First-principles data

The reaction Al* + 3 CF3COOH(g) → Al vacancy holding 3 H + Al(CF3COO)3(g) at a top Al atom (originally bonded to 3 O) on pristine α-Al$_{2}$O$_{3}$(0001) (in-plane supercell area: 1.37 nm2) was studied in r2SCAN+rVV10 (remark: this method missed its lab check on which materials etch), where its ΔE$_{rxn}$ per atom removed (overall reaction) equals -2.09 eV. The etch reaction AlF3(s) + CO(g) → AlF3(CO)(g) of bulk AlF3 (R-3c) was studied in ωB97M-V//r2SCAN+rVV10 (remark: only r2SCAN+rVV10 has a lab check's verdict), where its ΔE$_{rxn}$ per atom removed (overall reaction) equals 2.63 eV.